With r2SCAN+rVV10, we obtain for an N atom (in a molecule with no bond to the surface; bonded to 3 C) of intact adsorbed NEt3 on bare Cu(111) slab (coverage = 1.14/nm2) a shortest N-C bond distance of 1.44 Å, a longest N–C bond length of 1.45 Å and a height above the topmost non-hydrogen atom of the adsorbate-free surface of 3.5 Å.
Calculations on an N atom (in C2H5N; bonded to 2 C, and to 2 Rh of the surface) of the adsorbed product of the step NMe2* → MeN=CH2* + H* (earlier: NMe2 is adsorbed alone) on bare Rh(111) (coverage 1.01 per nm²) with r2SCAN+rVV10 (remark: the product may have lower forms) yield a shortest N-C bond distance of 1.44 Å, a longest N–C bond length of 1.46 Å, a d(N–Rh_surf) of 2.06 Å and a height above the topmost non-hydrogen atom of the adsorbate-free surface of 1.7 Å.
Calculations on an N atom (bonded to 2 C and Ti, and to Ge of the surface; one of 2 alike) of intact adsorbed Ti(NMe2)4 on adsorbate-free Ge(100) with buckled Ge-Ge dimers in a p(2×2) arrangement (coverage = 0.78/nm2) with r2SCAN+rVV10 yield a shortest N-C bond distance of 1.47 Å, a longest N–C bond length of 1.48 Å, a bond length d(N-Ti) of 2.25 Å, a d(N–Ge_surf) of 2.01 Å and a height above the topmost non-hydrogen atom of the adsorbate-free surface of 1.4 Å.
Calculations on an N atom (bonded to 2 C, and to Ga of the surface) of intact adsorbed pyridine on bare (010)-oriented β-Ga2O3 surface (coverage = 0.73/nm2) with r2SCAN+rVV10 (remark: the surface is metastable, as it has a lower form) yield a shortest N-C bond distance of 1.33 Å, a longest N–C bond length of 1.35 Å, a d(N–Ga_surf) of 2.02 Å and a height above the topmost non-hydrogen atom of the adsorbate-free surface of 1.5 Å.